Within spin-polarized r2SCAN+rVV10 on geometries relaxed without spin, a wurtzite Zn0.67Mg0.33O(0001) film sandwiched between two Pd(111) electrodes under short-circuit boundary conditions (thickness 8 cation planes, cation-ordered alloy (zigzag chains of the less abundant cation), fcc-Pd strained in plane to the ferroelectric, atomically sharp interfaces, monodomain) (remark: the same calculation in HSE06 missed its lab check; sensitive to spin) is found to have an electron barrier (interface that the polarization points away from) of 0.78 eV, an electron barrier (interface that the polarization points toward) of 0.86 eV, a hole barrier (interface that the polarization points away from) of 1.36 eV and a hole barrier (interface that the polarization points toward) of 1.29 eV.

a zero-bias MIM junction of FE Hf0.5Zr0.5O2(111) (Pca2_1) with Ru(0001) on both sides (6 cation planes thick, ordered alloy, hcp Ru strained to fit the film, abrupt single-domain model, polarization counted from cubic fluorite, with Mg in place of all the outermost cations and 1 O removed for each outermost cation at its top interface, polarized toward the top interface) was studied in PBEsol on r2SCAN+rVV10 geometries (remark: the same calculation in HSE06 missed its lab check), where its electron barrier (interface that the polarization points away from) equals 1.46 eV, its electron barrier (interface that the polarization points toward) equals 1.99 eV, its hole barrier (interface that the polarization points away from) equals 2.48 eV and its hole barrier (interface that the polarization points toward) equals 1.94 eV.

(001)-oriented polar orthorhombic Hf0.5Zr0.5O2 (space group Pca2_1) between short-circuited titanium-terminated TiN(111) electrodes (t = 8 cation planes, cation-ordered alloy, rock-salt TiN strained to lattice-match the film, sharp single-domain model, P measured from the cubic fluorite phase, Nb substituted for the electrode metal in its first plane at the top interface, P directed toward the top interface) was studied in spin-polarized r2SCAN+rVV10 on geometries relaxed without spin (remark: the same calculation in HSE06 missed its lab check), where its electron barrier (interface that the polarization points away from) equals 1.00 eV, its electron barrier (interface that the polarization points toward) equals 1.83 eV, its hole barrier (interface that the polarization points away from) equals 3.63 eV and its hole barrier (interface that the polarization points toward) equals 2.79 eV.

Within LDA on r2SCAN+rVV10 geometries, a wurtzite Al0.67Sc0.33N(0001) film sandwiched between two Mo(110) electrodes under short-circuit boundary conditions (8 cation planes thick, ordered alloy with zigzag chains of the rarer cation, bcc Mo strained to fit the film, abrupt single-domain model, with Hf in place of all the outermost cations at its top interface, polarized toward the top interface) (remark: the same calculation in HSE06 missed its lab check) is found to have an electron barrier (interface that the polarization points away from) of 0.62 eV, an electron barrier (interface that the polarization points toward) of 0.72 eV, a hole barrier (interface that the polarization points away from) of 2.07 eV and a hole barrier (interface that the polarization points toward) of 1.97 eV.

a shorted capacitor of wurtzite Al0.86B0.14N (0001) between MoSi2(110) electrodes (8 cation planes thick, ordered alloy with zigzag chains of the rarer cation, tetragonal MoSi2 strained to fit the film, abrupt single-domain model) was studied in r2SCAN+rVV10 (remark: the same calculation in HSE06 missed its lab check; an electrode reconstructed), where its electron barrier (interface that the polarization points away from) equals 2.90 eV, its electron barrier (interface that the polarization points toward) equals 2.52 eV, its hole barrier (interface that the polarization points away from) equals 2.19 eV and its hole barrier (interface that the polarization points toward) equals 2.56 eV.

Within PBEsol on r2SCAN+rVV10 geometries, a wurtzite Al0.67Sc0.33N(0001) film sandwiched between two Pt(111) electrodes under short-circuit boundary conditions (8 cation planes thick, ordered alloy with zigzag chains of the rarer cation, fcc Pt strained to fit the film, abrupt single-domain model, with Hf in place of all the outermost cations at its top interface, polarized toward the top interface) (remark: the same calculation in HSE06 missed its lab check) is found to have an electron barrier (interface that the polarization points away from) of 1.29 eV, an electron barrier (interface that the polarization points toward) of 0.75 eV, a hole barrier (interface that the polarization points away from) of 1.26 eV and a hole barrier (interface that the polarization points toward) of 1.80 eV.

Within r2SCAN+rVV10, (001)-oriented o-Hf0.5Zr0.5O2 (Pca2_1) between two shorted LaNiO3(001) electrodes terminated by NiO2 planes (8 cation planes thick, ordered alloy, cubic perovskite LaNiO3 strained to fit the film, abrupt single-domain model, polarization counted from cubic fluorite) (remark: the same calculation in HSE06 missed its lab check; the electrode is strained by up to 6.2%; an electrode reconstructed; a band edge is near the Fermi level in r2SCAN+rVV10, so carriers may spill into the film) is found to have an electron barrier (interface that the polarization points away from) of 4.52 eV, an electron barrier (interface that the polarization points toward) of 4.34 eV, a hole barrier (interface that the polarization points away from) of 0.09 eV and a hole barrier (interface that the polarization points toward) of 0.27 eV.

Within RPBE on r2SCAN+rVV10 geometries, a Pca2_1 Hf0.5Zr0.5O2(111) ferroelectric capacitor with Ir(111) electrodes under short-circuit boundary conditions (6 cation planes thick, ordered alloy, fcc Ir strained to fit the film, abrupt single-domain model, polarization counted from cubic fluorite, with 1/2 H added for each outermost cation at its top interface, polarized toward the top interface) (remark: the same calculation in HSE06 missed its lab check) is found to have an electron barrier (interface that the polarization points away from) of 1.87 eV, an electron barrier (interface that the polarization points toward) of 1.80 eV, a hole barrier (interface that the polarization points away from) of 2.27 eV and a hole barrier (interface that the polarization points toward) of 2.34 eV.